Simulation summary

Crystal & Symmetry & Functional & Result & measured \\
\hline
CrGe$_{2}$ & Pnma, no. 62 & r2SCAN meta-GGA & bulk modulus 78 GPa & - \\
BaFeF5 & P21/c & r²SCAN+U & Curie Weiss temperature -120 K & BaFeF5 (phase not stated): Curie-Weiss temperature -78 K (magnetic susceptibility) \\
CaH$_{2}$At$_{2}$ & C2/m, no. 12 & r²SCAN + SOC & valence spin splitting 0.00 meV; valence spin splitting coefficient α 0.00 eV Å; conduction spin splitting 0.00 meV; conduction spin splitting coefficient α 0.00 eV Å & - \\
ammonia & P2$_{1}$3, no. 198 & r²SCAN+rVV10 & mean Bader charge (N) -1.20 e; mean Bader charge (H) 0.40 e & - \\
SrPdGa4 & Cmcm & r2SCAN meta-GGA & bulk modulus 65 GPa & - \\
C$_{9}$H$_{9}$N$_{5}$O$_{3}$ & Cc, no. 9 & r²SCAN+rVV10 & elastic constant (C44) 1.3 GPa; elastic constant (C55) 3.6 GPa; elastic constant (C66) 6.7 GPa; elastic constant (C15) -2.4 GPa; elastic constant (C25) -2.0 GPa; elastic constant (C35) -3.3 GPa & - \\
LiNbFeSn & F$\bar{4}$3m, no. 216 & r2SCAN meta-GGA & calculated least direct gap with spin-orbit coupling 1.37 eV & - \\
Ba2SrPuO6 & P21/c & r2SCAN meta-GGA & volume 17.1 Å³ per atom & - \\